First-principles data

[PET-OMAD-S (machine-learned potential)] Ga3AlSc4 (No. 8), external pressure of 5 GPa (remark: without LO-TO splitting): ω_max(Γ) = 355 1/cm
[PET-OMat-S (machine-learned potential)] HgK2Se2 (No. 139) (remark: without LO-TO splitting): ω_max(Γ) = 248 1/cm
[MACE-MPA-0 (machine-learned potential)] Si3Ge3N8 (No. 166) (remark: without LO-TO splitting): ω_max(Γ) = 885 1/cm
[DFT (PBEsol)] GaLiMg2S4 (No. 121) (remark: without LO-TO splitting): ω_max(Γ) = 353 1/cm
[DFT (r2SCAN)] In5P2As2Sb (Cm), +1.6% uniaxial strain along [100] (remark: without LO-TO splitting): ω_max(Γ) = 310 1/cm
[DFT (PBEsol)] BiNiLa (No. 216) (remark: without LO-TO splitting): ω_max(Γ) = 143 1/cm
[HSE06+D3(BJ)] 1T-TaSe2 (No. 164), -0.8% uniaxial deformation along [11-20] (remark: without LO-TO splitting): ω_max(Γ) = 290 1/cm
[DFT (PBEsol)] Cd2SiGePAs3 (No. 1), using the Zn2SiGePAs3 cell parameters (remark: without LO-TO splitting): ω_max(Γ) = 500 1/cm
[PET-OMAD-S+D3(BJ) (machine-learned potential)] BiSbSeTe2 (No. 10), ε = +1.5% along [010], all other strain components zero (remark: without LO-TO splitting): ω_max(Γ) = 161 1/cm
[HSEsol] CdCaGe (No. 129) (remark: without LO-TO splitting): ω_max(Γ) = 191 1/cm
[DFT (PBEsol)] Ni3Ca (No. 166) (remark: without LO-TO splitting): ω_max(Γ) = 305 1/cm
[DFT (r2SCAN)] CuBC4N4 (No. 215), (001) plane strained biaxially by -2.4% (remark: without LO-TO splitting): ω_max(Γ) = 2318 1/cm